polar orthorhombic (Pca21) Hf0.5Zr0.5O2 with Lu on 12.5% of the cation sites and compensating vacancies on 3.12% of the O sites, stress-free, one quasi-random Hf14Zr14Lu4O62 cell, uniform polarization reversal with oxygen crossing the cation planes, through Pbcm by DFT (PBEsol) (remark: not checked against measurements) → switching barrier 166.0 meV per formula unit, energy of the reversed state relative to the start, with the dopants left in place 13.8 meV per formula unit, spontaneous polarization (half the charge switched along c) 70.4 μC/cm²
wz-AlN:Y (8.33 at.% of cations) with Y in unbroken [0001] columns, stress-free, Al44Y4N48 cell, uniform polarization reversal through the layered hexagonal structure by DFT-LDA (remark: not checked against measurements) → switching barrier 242.9 meV per formula unit, energy of the reversed state relative to the start, with the dopants left in place 0.0 meV per formula unit
wurtzite GaN with Sc on 16.7% of the cation sites, (0001) film at +2% biaxial strain, one quasi-random Ga40Sc8N48 cell, lowest unconstrained path found for polarization reversal in 48 formula units by HSE06 on r²SCAN+rVV10 geometries (remark: not checked against measurements) → switching barrier 87.0 meV per formula unit
wurtzite GaN alloyed with Y at 8.33% of the cation sites, (0001) film at -2% biaxial strain, one quasi-random Ga44Y4N48 cell, lowest unconstrained path found for polarization reversal in 48 formula units by DFT-LDA (remark: not checked against measurements) → switching barrier 109.1 meV per formula unit
polar orthorhombic (Pca21) HfO2 with Ba on 3.12% of the cation sites and compensating vacancies on 1.56% of the O sites, (001) film at 0% biaxial strain, one quasi-random Hf31BaO63 cell, lowest unconstrained path found for polarization reversal in 32 formula units by r²SCAN+rVV10 (remark: not checked against measurements) → switching barrier 36.6 meV per formula unit
wurtzite AlN alloyed with Sc at 33.3% of the cation sites, (0001) film at -2% biaxial strain, one quasi-random Al32Sc16N48 cell, lowest unconstrained path found for polarization reversal in 48 formula units by DFT (PBEsol) (remark: not checked against measurements) → switching barrier 67.8 meV per formula unit
wurtzite Al0.67Sc0.33N alloyed with B at 16.7% of the cation sites, stress-free, one quasi-random Al24Sc16B8N48 cell, lowest unconstrained path found for polarization reversal in 48 formula units by r2SCAN meta-GGA (remark: not checked against measurements) → switching barrier 56.4 meV per formula unit
polar orthorhombic (Pca21) HfO2 with C on 6.25% of the cation sites, stress-free, one quasi-random Hf30C2O64 cell, uniform polarization reversal through the tetragonal structure by DFT-LDA (remark: not checked against measurements; the tetragonal structure is no minimum here, so the path may pass by others) → switching barrier 108.7 meV per formula unit, energy of the reversed state relative to the start, with the dopants left in place -1.7 meV per formula unit, spontaneous polarization (half the charge switched along c) 52.6 μC/cm²
polar orthorhombic (Pca21) HfO2 with Y on 12.5% of the cation sites and F on 6.25% of the anion sites, stress-free, one quasi-random Hf28Y4O60F4 cell, lowest unconstrained path found for polarization reversal in 32 formula units by DFT (PBEsol) (remark: not checked against measurements) → switching barrier 57.3 meV per formula unit
polar o-ZrO2 with 6.25% of the cations replaced by Si, (001) film at -3% biaxial strain, one quasi-random Zr30Si2O64 cell, uniform polarization reversal with oxygen crossing the cation planes, through Pbcm by r2SCAN meta-GGA (remark: not checked against measurements) → switching barrier 133.1 meV per formula unit, energy of the reversed state relative to the start, with the dopants left in place 0.3 meV per formula unit, spontaneous polarization (half the charge switched along c) 70.8 μC/cm²
polar orthorhombic (Pca21) ZrO2 with Gd on 6.25% of the cation sites and compensating vacancies on 1.56% of the O sites, (001) film at +1% biaxial strain, one quasi-random Zr30Gd2O63 cell, uniform polarization reversal with the polar and spacer layers swapping roles by r2SCAN meta-GGA (remark: not checked against measurements) → switching barrier 21.2 meV per formula unit, energy of the reversed state relative to the start, with the dopants left in place 0.9 meV per formula unit, spontaneous polarization (half the charge switched along c) 42.1 μC/cm²
polar orthorhombic (Pca21) Hf0.5Zr0.5O2 with Y on 6.25% of the cation sites and compensating vacancies on 1.56% of the O sites, (001) film at +2% biaxial strain, one quasi-random Hf15Zr15Y2O63 cell, uniform polarization reversal with the polar and spacer layers swapping roles by HSE06 on r²SCAN+rVV10 geometries (remark: not checked against measurements; the path passes a structure below both polar states; probably an upper bound; may be too low, as this method's own top may lie elsewhere) → switching barrier 7.2 meV per formula unit
polar orthorhombic (Pca21) Hf0.5Zr0.5O2 with La on 6.25% of the cation sites and compensating vacancies on 1.56% of the O sites, (001) film at +2% biaxial strain, one quasi-random Hf15Zr15La2O63 cell, uniform polarization reversal with oxygen crossing the cation planes, through Pbcm by HSE06 on r²SCAN+rVV10 geometries (remark: not checked against measurements) → switching barrier 180.8 meV per formula unit
wurtzite GaN alloyed with Er at 50% of the cation sites, stress-free, one quasi-random Ga24Er24N48 cell, uniform polarization reversal through the layered hexagonal structure by DFT-LDA (remark: not checked against measurements) → switching barrier 126.5 meV per formula unit, energy of the reversed state relative to the start, with the dopants left in place 5.0 meV per formula unit, spontaneous polarization (half the charge switched along c) 91.0 μC/cm²
Pca2₁ ZrO2 with Al on 6.25% and Ta on 6.25% of the cation sites, stress-free, one quasi-random Zr28Al2Ta2O64 cell, uniform polarization reversal through the tetragonal structure by r²SCAN+rVV10 (remark: not checked against measurements) → switching barrier 27.2 meV per formula unit, energy of the reversed state relative to the start, with the dopants left in place 3.1 meV per formula unit, spontaneous polarization (half the charge switched along c) 47.5 μC/cm²
polar orthorhombic (Pca21) Hf0.5Zr0.5O2 with La on 3.12% of the cation sites, Al on 3.12% of the cation sites and compensating vacancies on 1.56% of the O sites, stress-free, one quasi-random Hf15Zr15LaAlO63 cell, uniform polarization reversal through the tetragonal structure by HSE06 on r²SCAN+rVV10 geometries (remark: not checked against measurements; the tetragonal structure is distorted) → switching barrier 36.8 meV per formula unit